Computed values

At the optB86b-vdW level, bilayer WSSe along the AbA BcB → AbA CaC sliding path (bottom layer Se-W-S, top layer S-W-Se, read upward) (with +2% biaxial strain applied, stacking notation starts at the bottom, capitals mark anions) (remark: not checked against measurements; sensitive to the choice of valence shells) shows a shear domain wall energy γ$_{DW}$ from the Frenkel-Kontorova model of 0.937 eV/nm, a tensile domain wall energy γ$_{DW}$ from the Frenkel-Kontorova model of 1.480 eV/nm and a domain wall (DW) width (tensile type, Frenkel-Kontorova estimate) of 6.08 nm.
According to rev-vdW-DF2, a bilayer of GaSe-type In2SSe (S-In-In-Se from the bottom) on GaSe-type In2SSe (Se-In-In-S from the bottom) sliding from AbbA BccB to AbbA CaaC stacking (sites lettered from the bottom, anions in capitals) (remark: not checked against measurements; sensitive to the choice of valence shells) has a shear domain wall energy γ$_{DW}$ from the Frenkel-Kontorova model of 0.699 eV/nm, a tensile domain wall energy γ$_{DW}$ from the Frenkel-Kontorova model of 1.161 eV/nm and a domain wall (DW) width (tensile type, Frenkel-Kontorova estimate) of 5.15 nm.
At the DFT (LDA) level, In$_2$S$_3$ bilayer of the α-In$_2$Se$_3$ type, fourfold side down over fourfold side up, going from AcBbA BcCaB to AcBbA CaAbC stacking by sliding (with -4% biaxial strain applied, stacking notation starts at the bottom, capitals mark anions) (remark: not checked against measurements; a layer's own planes slip at some shifts, so it may keep its form only by symmetry) shows a shear domain wall energy γ$_{DW}$ from the Frenkel-Kontorova model of 0.657 eV/nm, a tensile domain wall energy γ$_{DW}$ from the Frenkel-Kontorova model of 1.242 eV/nm and a domain wall (DW) width (tensile type, Frenkel-Kontorova estimate) of 7.58 nm.
According to r2SCAN+rVV10, a bilayer of H-MoSTe (Te-Mo-S from the bottom) on H-MoSTe (S-Mo-Te from the bottom) sliding from AbA BcB to AbA CaC stacking (registry given bottom first, anions in caps) (remark: not checked against measurements) has a shear domain wall energy γ$_{DW}$ from the Frenkel-Kontorova model of 0.773 eV/nm, a tensile domain wall energy γ$_{DW}$ from the Frenkel-Kontorova model of 1.236 eV/nm and a domain wall (DW) width (tensile type, Frenkel-Kontorova estimate) of 7.21 nm.
According to optB86b-vdW, a bilayer of BiTeI (Te-Bi-I from the bottom) on BiTeI (I-Bi-Te from the bottom) sliding from AcB CaB to AcB AbC stacking (registry given bottom first, anions in caps) (remark: not checked against measurements; sensitive to the choice of valence shells) has a shear domain wall energy γ$_{DW}$ from the Frenkel-Kontorova model of 0.587 eV/nm, a tensile domain wall energy γ$_{DW}$ from the Frenkel-Kontorova model of 0.982 eV/nm and a domain wall (DW) width (tensile type, Frenkel-Kontorova estimate) of 3.88 nm.
According to rev-vdW-DF2, an antiparallel bilayer of ZnI$_2$ in the CdI$_2$ structure undergoing interlayer sliding from AbC AcB to AbC BaC stacking (registry given bottom first, anions in caps) (remark: not checked against measurements; sensitive to the choice of valence shells) has a shear domain wall energy γ$_{DW}$ from the Frenkel-Kontorova model of 0.405 eV/nm, a tensile domain wall energy γ$_{DW}$ from the Frenkel-Kontorova model of 0.751 eV/nm and a domain wall (DW) width (tensile type, Frenkel-Kontorova estimate) of 5.19 nm.
At the rev-vdW-DF2 level, an Se/Se-interfaced GaSe-type Ga$_2$SSe bilayer, atomic planes S-Ga-Ga-Se-Se-Ga-Ga-S from the bottom, sliding AbbA BccB to AbbA CaaC (registry given bottom first, anions in caps) (remark: not checked against measurements; sensitive to the choice of valence shells) shows a shear domain wall energy γ$_{DW}$ from the Frenkel-Kontorova model of 0.644 eV/nm, a tensile domain wall energy γ$_{DW}$ from the Frenkel-Kontorova model of 1.035 eV/nm and a domain wall (DW) width (tensile type, Frenkel-Kontorova estimate) of 7.16 nm.
At the r2SCAN+rVV10 level, a parallel-stacked GaTe bilayer (GaSe structure) along the AbbA BccB → AbbA CaaC sliding path (registry given bottom first, anions in caps) (remark: not checked against measurements) shows a shear domain wall energy γ$_{DW}$ from the Frenkel-Kontorova model of 0.721 eV/nm, a tensile domain wall energy γ$_{DW}$ from the Frenkel-Kontorova model of 1.147 eV/nm and a domain wall (DW) width (tensile type, Frenkel-Kontorova estimate) of 6.92 nm.
At the r2SCAN+rVV10 level, a bilayer of HfSSe (Se-Hf-S from the bottom) on HfSSe (S-Hf-Se from the bottom) sliding from AbC AcB to AbC BaC stacking (registry given bottom first, anions in caps) (remark: not checked against measurements) shows a shear domain wall energy γ$_{DW}$ from the Frenkel-Kontorova model of 0.688 eV/nm, a tensile domain wall energy γ$_{DW}$ from the Frenkel-Kontorova model of 1.079 eV/nm and a domain wall (DW) width (tensile type, Frenkel-Kontorova estimate) of 7.39 nm.